{"formula": "K2NaOsO6", "sg": "Fmm2", "xc": "r²SCAN", "largest atom-resolved magnetic moment [Bohr magnetons]": 0.79, "μ_0M_s [T]": 0.00, "energetic preference for ferromagnetism over the lowest-lying alternative ordering [meV per magnetic atom]": -1.1}